First-principles data

We ran isotropic Eliashberg theory in r2SCAN on tetragonal Zr$_3$Nb$_4$Zn$_2$ in I4/mmm (spin-orbit: if heavy) and found that its superconducting T$_c$ within the isotropic approximation to Eliashberg theory is 7.8 K.
We ran Eliashberg theory (on r2SCAN's linear response, with PBEsol's spin-orbit correction) on Zr3Hg in Pm-3n (spin-orbit: if heavy) and found that its superconducting T$_c$ within the isotropic approximation to Eliashberg theory is 0.0 K, its T$_c$ (anisotropic Eliashberg, r2SCAN, any SOC correction included) is 0.0 K, its electron-phonon coupling strength is 0.33, its logarithmic average phonon frequency ω$_{log}$ in r2SCAN, including any spin-orbit correction is 14.7 meV, its r2SCAN electronic specific heat coefficient γ, including any spin-orbit correction is 9.24 mJ/(mol K²) and its λ⟨ω²⟩ (r2SCAN, with any SOC correction) is 88 meV².